First-principles data

Task: estimate the MACE-MPA-0 (machine-learned potential) result for Mg3PbSe2Te2 (space group #8).
Answer: bulk modulus K 30 GPa